* HgNpGeI6 (space group P312), 237Np Mössbauer spectrum: r2SCAN+rVV10 Np Mössbauer shift δ (w.r.t. NpAl2) 5 mm/s
* Ca-Pd-Au compound Ca4PdAu3 (space group I4/mmm): r²SCAN computed electronic band gap 0.00 eV
* titanium niobium carbide (TiNbC2) (space group R-3m): r²SCAN worst-axis ρ_0λ 10.3 ×10⁻¹⁶ Ω m²
* Ti-Al-Sn compound Ti2AlSn3 (space group Amm2): r²SCAN nearest-neighbour Al–Sn distance 2.81 Å, nearest-neighbour Ti–Sn distance 2.85 Å